Computed values

Within r2SCAN, Zr3Rh4Al8 intermetallic (space group Fm-3m) is found to have a C11 of 268 GPa, a C12 of 106 GPa and a C44 of 110 GPa. Within HSE06, RaV2P4O14 (space group P-1) is found to have a calculated E_g (direct) of 3.26 eV and a calculated E_g (with SOC) of 3.22 eV.